Computed values

SnAuCu [I4mm]
functional: HISS
frequency of the lowest Γ-point optical mode (negative values denote imaginary frequencies): 77.06 cm⁻¹

Zr2InN [P63/mmc], -0.75% uniaxial strain along [0001]
functional: PET-OMat-S (machine-learned potential)
frequency of the lowest Γ-point optical mode (negative values denote imaginary frequencies): 60.39 cm⁻¹

AgPdYCa [F-43m]
functional: MACE-MPA-0 (machine-learned potential)
frequency of the lowest Γ-point optical mode (negative values denote imaginary frequencies): 54.31 cm⁻¹

Sn2CGe [P63mc], -1.2% biaxial strain in the (10-10) plane
functional: PBEsol
frequency of the lowest Γ-point optical mode (negative values denote imaginary frequencies): 33.16 cm⁻¹